Simulation summary

Within r2SCAN with semicore states, a Zn atom (bonded to 4 O at 1.88 to 2.06 Å) in amorphous Ga-Zn oxide (Ga:Zn = 1:1) (defect-free, quenched sample 8) (remark: such values missed their lab check; a learned potential made the glass; the sign means little, as η is near 1) is found to have a quadrupole coupling C_Q of ⁶⁷Zn of 28.7 MHz.